Calculations on La,Gd-codoped t-Hf₀.₅Zr₀.₅O₂ (P42/nmc) with 3.12% La and 3.12% Gd on the cation sublattice and 1.56% of O sites vacant for charge compensation (stress-free, one quasi-random Hf15Zr15LaGdO63 cell) with r²SCAN+rVV10 (remark: this method missed its lab check; the tetragonal cell is distorted, and is tetragonal only on average) yield an E − E_Pca2_1 of 19.5 meV per formula unit.
With rev-vdW-DF2, we obtain for a bilayer of H-WSeTe (Se-W-Te from the bottom) in AbA CaC stacking (sites lettered from the bottom, anions in capitals) (remark: not checked against measurements) a change in electrostatic potential from the bottom vacuum to the top vacuum of 1307.4 mV, an interlayer shear frequency ωS in the rigid-layer model of 13.2 cm⁻¹ and a rigid-layer breathing mode frequency of 23.7 cm⁻¹.
With harmonic transition-state theory on r²SCAN+rVV10//rev-vdW-DF2, we obtain for the reaction Zr(N(CH3)2)(Cp)* → Zr(Cp)* + N(CH3)2* on Al-terminated D023-ZrAl3(110) (remark: the same calculation in rev-vdW-DF2 missed its lab check on barriers; the barrier may be too low, as DFT didn't follow the whole path) a log10 of the forward rate constant in s⁻¹ at 200 °C of 1.1, a log10 of the forward rate constant in s⁻¹ at 300 °C of 3.2, a log10 of the forward rate constant in s⁻¹ at 400 °C of 4.7 and a log₁₀(k_−1/s⁻¹), reverse step, per site with θ = 1 for each reacting adsorbate, T = 300 °C of 0.0.
With RPBE on rescaled r²SCAN geometries, we obtain for an extra Br atom in amorphous Ti35Si22N43 (mean over cells, without zero-point energy) (remark: not checked against measurements; a site's energy may be too low, if the glass itself settled; a saddle's energy may be too low, if the glass itself settled; a most stable site has a host atom moved to another place, and a lower one may have been missed; leaves out a cell with no converged saddle; for H in metallic glasses such barriers are mostly above the measured ones; a learned potential made the glass) a diffusion barrier of 4.72 eV.
Calculations on HfO₂ + 3.12 at.% Be (cation basis), orthorhombic Pbca, antipolar, with 1.56% of O sites empty to balance the dopant charge (clamped to the polar phase's (111) plane at -2% biaxial strain, in its own lowest orientation, one quasi-random Hf31BeO63 cell) with PBEsol (remark: not checked against measurements) yield a total energy relative to the ferroelectric orthorhombic (Pca2_1) film of -18.9 meV per formula unit.
Calculations on a surface Hf atom (bonded to 5 O, and to N of the adsorbate; 1.1 Å below the adsorbate-free surface's top heavy atom) beside the adsorbed product of the step Hf(NMe2)3* → Hf(NMe2)2* + NMe2* (earlier: Hf(NMe2)4 dissociates at its bond to NMe2) on pristine (1̄11) facet of m-HfO₂ (coverage 0.76 per nm²) with HSE06 ΔSCF on r²SCAN+rVV10 geometries (remark: its lab check passed, but had no case like this; the product may have lower forms; less sure for a transition metal in a compound) yield a ΔBE(Hf 4f7/2) vs. the substrate peak of 0.00 eV.
Calculations on an ordered monolayer of the thiol C6H6S (R-SH → RS* + ½ H2, R = phenyl) on bare Ni(111) (3.21 molecules per nm², 1 per cell) with rev-vdW-DF2 (remark: not checked against measurements; a ring has leant over, and binds through its carbons) yield a reaction energy per molecule relative to the uncoated surface and gas-phase molecules (negative = favorable) of -2.08 eV and an areal reaction energy ΔE/A (uncoated surface and gas as reference, ΔE < 0 favorable) of -6.7 eV/nm².
With HISS, we obtain for boron on the nitrogen site in boron nitride (BN) in F4̄3m, #216 (net spin 1 μB at charge +1 and 2 μB at charge 0) (remark: the spin is unsure; a lower electronic state was found; such values missed their lab check) a reorganization energy in charge state +1, from the optimized geometry of charge state 0 of 1.02 eV, a Huang-Rhys parameter for charge state +1, from the relaxed geometry of charge state 0 of 11, an effective vibrational energy ħΩ of the charge +1 state along the +1/0 configuration coordinate of 89 meV, a reorganization energy in charge state 0, from the optimized geometry of charge state +1 of 1.52 eV, a Huang-Rhys parameter for charge state 0, from the relaxed geometry of charge state +1 of 13 and an effective vibrational energy ħΩ of the charge 0 state along the +1/0 configuration coordinate of 117 meV.
Calculations on a C atom (bonded to 3 H and C) of intact adsorbed butanal on hydroxyl-covered monoclinic ZrO₂(1̄11) with a bridging OH density of 4.5 × 10¹⁴ cm⁻² (coverage 0.75 per nm²) with r²SCAN ΔSCF on r²SCAN+rVV10 geometries (remark: not checked against measurements; a bond of the surface opens) yield a core-level C 1s binding-energy shift (relative to C bonded to 3 H and C in gaseous butanal) of -0.84 eV, an initial-state part of the C 1s shift (relative to C bonded to 3 H and C in gaseous butanal) of -0.01 eV and a final-state (screening) part of the C 1s shift (relative to C bonded to 3 H and C in gaseous butanal) of -0.83 eV.
With r²SCAN on HSE06 geometries, we obtain for platinum at a substitutional site in diamond-cubic germanium (at the measured lattice, charge +1, spin 1/2, about C3v symmetry, nucleus: Pt with 4 Ge at 2.41 Å, part of the defect and with the most spin) (remark: sensitive to the k-mesh) a spin-up minus spin-down electron count in the atom's Voronoi cell of 0.231 electrons.
Calculations on BP (F-43m) with Ge replacing 1.56% of the B atoms (6.7×10²⁰ cm⁻³) (periodic array of neutral dopants, at the undoped r2SCAN lattice, no spin-orbit coupling) with HSE06 on r²SCAN geometries (remark: not checked against measurements) yield a Fermi level position above the conduction band edge of the undoped host in the rigid-band approximation (RBA) at the same electron count of 0.200 eV and a density of states at the Fermi energy for a rigid-band model of the pristine host with equal electron density of 5.2e+21 per eV per cm³.
With binary-encounter-Bethe (BEB) theory on G0W0 levels//ωB97X-D3(BJ), we obtain for gaseous FeF(CO)2 (name: dicarbonylfluoroiron) (remark: not checked against measurements; a ground state's spin is unsure) a total electron-impact ionization cross section at 8 eV of 0.0118 Å², a total electron-impact ionization cross section at 10 eV of 0.176 Å², a total electron-impact ionization cross section at 12 eV of 0.470 Å², a total electron-impact ionization cross section at 15 eV of 1.16 Å², a total electron-impact ionization cross section at 20 eV of 2.88 Å² and a total electron-impact ionization cross section at 30 eV of 6.14 Å².